DFT results

[r2SCAN + spin-orbit coupling] K3NaRe2O9 [P63/mmc]: magnitude of the valence-band spin splitting = 0.00 meV, k-linear spin-splitting coefficient of the valence band = 0.00 eV Å, conduction-electron spin splitting = 0.00 meV, spin-splitting strength α in the conduction band = 0.00 eV Å
[r2SCAN + spin-orbit coupling] BaYCuS3 [Cmcm]: magnitude of the valence-band spin splitting = 0.00 meV, k-linear spin-splitting coefficient of the valence band = 0.00 eV Å, conduction-electron spin splitting = 0.00 meV, spin-splitting strength α in the conduction band = 0.00 eV Å
[r2SCAN + spin-orbit coupling] SrZrTeO₆ [P3̄1c, #163]: magnitude of the valence-band spin splitting = 0.00 meV, k-linear spin-splitting coefficient of the valence band = 0.00 eV Å, conduction-electron spin splitting = 0.00 meV, spin-splitting strength α in the conduction band = 0.00 eV Å
[r2SCAN + spin-orbit coupling] RbTiSbO₄ [P2₁/m, #11]: magnitude of the valence-band spin splitting = 0.00 meV, k-linear spin-splitting coefficient of the valence band = 0.00 eV Å, conduction-electron spin splitting = 0.00 meV, spin-splitting strength α in the conduction band = 0.00 eV Å